First-principles data

crystal	symmetry	case	functional	result
NbPtTi₂	Fm3̄m	-	OFR2	average volume per atom 15.6 A^3/atom
BeCdS₄Zn₂	P4̄2m	lattice parameters set to BeZn₂CdSe₄ values	HISS	computed minimum vertical band gap 3.193 eV
CoPt₃	Pm3̄m	under biaxial strain of +1.5% in the (001) plane	MEAM (force field)	E(ε) − E(0) 4.457 meV per atom; average in-plane normal stress (+ tensile, − compressive) 3.197 GPa
CdGa₂Nb	P4/mmm	-	LDA	average volume per atom 16.1 A^3/atom
Br₄I₂NbO₂Ta	Cm	-	r2SCAN+D3(BJ)	lowest Γ-point phonon frequency excluding acoustic modes (imaginary reported as negative) -122.6 1/cm
Ag₂Au₃Cu	C2/m	+1.5% strain applied along the [010] axis	r2SCAN+SOC	electronic density of states near the Fermi level (within about 0.2 eV) 0.264 states/eV per atom
ordered BaTe₀.₇₅Se₀.₂₅	Pm3̄m	-	HSE06	computed band gap 2.42 eV
F₆MgSi	R3̄	-	r2SCAN	ΔE_f -3.61 eV/atom